Q: What does r2SCAN meta-GGA give for Ba2PI (space group R-3m)?
A: The atomic volume is 40.8 Å3/atom.

Q: What does r2SCAN+rVV10 give for CdSnGeAsP (space group P1, #1)?
A: The G is 31 GPa and the elastic modulus (E) is 80 GPa.